Computed values

Q: What does r²SCAN+rVV10 give for RuAl(110)/LaPO4(001)?
A: The vertical distance across the interface is 1.93 angstrom.